compound & symmetry & case & theory & remark & result \\
\hline
ThTi2O6 & C2/c & - & r2SCAN+rVV10 & - & m$_h$* (harmonic average over directions) 2.351 m0 \\
CdGeN$_2$ & P3m1 & biaxially strained by +3% in the (10-10) plane & DFT (PBEsol) & - & c lattice constant 5.949 Å; mass per unit volume 6.369 g/cm³; average distance from each atom to its closest neighbor 1.928 Å; shortest bond length from Cd to its first coordination sphere 2.182 Å; longest Cd–X distance (X = first-shell neighbor) 2.343 Å; out-of-plane strain ε$_⊥$ for the (10-10) orientation -2.661 % \\
In$_5$N$_6$Sc & Pmm2 & - & MACE-MPA-0 (machine-learned potential) & without LO-TO splitting & top zone-centre optical mode 581 cm⁻¹ \\
Rh$_4$ScY$_3$ & Im-3m & keeping the Y$_3$ScCu$_4$ lattice & r2SCAN+SOC & - & DOS within ~0.2 eV of E$_F$ 0.445 states/eV per atom \\